DFT results

r²SCAN predicts that the chlorine-on-oxygen substitutional defect in amorphous indium-gallium-zinc oxide (In:Ga:Zn molar ratio of 2:3:1) (remark: a learned potential made the glass; not checked against measurements; the sites that gave a value needn't be typical) has a standard deviation over sites of the Fermi level, counted upwards from the conduction band minimum, at which the ion takes two electrons and parts into a neutral O vacancy and a distant ion (charge +1) of 0.44 eV. r²SCAN predicts that an O atom (bonded to 1 In, 1 Ga and 1 Zn; 2.71 Å from the defect) at interstitial H (charge +1; as a hydroxyl; nearest metals Zn at 2.4 Å, In at 2.5 Å, Zn at 2.5 Å, In at 2.6 Å and Zn at 2.7 Å) in a-InGaZnO (In:Ga:Zn = 1:1:4) (remark: not checked against measurements; a learned potential made the glass; includes a lasting rearrangement of the glass; without the cell's charged background, about 0.2 eV higher per unit of positive charge; with the core hole its sign may differ) has an O 1s XPS binding energy shift (initial-state approximation) referenced to the mean of all O sites in the defect-free film of -0.32 eV and an initial-state O 1s core-level binding energy shift relative to the same atom in the defect-free structure of -0.20 eV.